Cr single atom on a free-standing 1H-TaS₂ monolayer with a single O-for-S substitution in the top S layer
functional: r2SCAN+rVV10 on rev-vdW-DF2 geometries
remark: this method missed its lab check; noisy, as this method makes the sheet falsely magnetic
binding energy (at its deepest site, against the free atom, positive if bound): 3.36 eV
energy relative to the free atom (at the transition state for passing through): -0.17 eV
energy relative to an adatom on the pristine sheet (at its deepest site): -0.29 eV
energy relative to an adatom on the pristine sheet (at the transition state for passing through): 2.90 eV

single Ru adatom on Ta(110) with 0.25 ML Cr substituted into the top layer
functional: transition-state theory on r2SCAN+rVV10 with PBEsol's prefactor
remark: not checked against measurements; the program warned about an electronic state; the added element's arrangement is assumed
rate per path of hopping in the easiest direction (25 °C): 2.8e-05 s⁻¹
rate per path of hopping in the easiest direction (100 °C): 0.067 s⁻¹
rate per path of hopping in the easiest direction (250 °C): 490 s⁻¹
rate per path of hopping in the easiest direction (400 °C): 67000 s⁻¹

diamond cubic Si (Fd-3m), C on Si's site next to interstitial H, charge -1, C3v symmetry, atom: the defect's C, with 1 H and 3 Si as neighbours
functional: r2SCAN
on-site force constant (stiffest axis, with all other atoms held): 25.8 eV/Å²
on-site force constant (middle axis, with all other atoms held): 18.0 eV/Å²
on-site force constant (softest axis, with all other atoms held): 17.3 eV/Å²

P21/c monoclinic phase of ZrO₂ with Sn dopants occupying 18.8% of cation sites, fully relaxed Zr₂₆Sn₆O₆₄ supercell, one special quasi-random structure
functional: r2SCAN+rVV10
mean Bader charge of Sn: 2.60 e
mean Bader charge of Zr: 2.69 e
mean Bader charge of O: -1.34 e